First-principles data

According to r²SCAN, tetragonal Cs₂AgPbBrCl₅ in No. 79 has a density of states within about 0.4 eV of the Fermi level of 0.151 states/eV per atom, a shear modulus (Hill average) of 11.55 GPa, a Young's modulus (Hill average) of 30.68 GPa, a highest zone-centre vibration of the computed cell of 231.1 cm⁻¹, an energy of mixing from Cs2AgPbCl6 and Cs2AgPbBr6 in the I4/m structure of 3.037 meV/atom and a Poisson's ratio (Hill average) of 0.328.